Calculated properties

[r2SCAN+rVV10] orthorhombic SiS₂ (010) covered by chalcopyrite AgInTe₂ (001): ideal work of separation (W_sep) = 0.102 J m⁻², shortest interatomic distance across the interface = 3.65 Å, interfacial dipole = 0.0449 eV
[r2SCAN+rVV10] P63/mmc C(0001) on Fm-3m Cu(100), fit 3: ideal work of separation (W_sep) = 0.499 J m⁻², shortest interatomic distance across the interface = 3.01 Å, work function of C minus that of Cu = -0.280 eV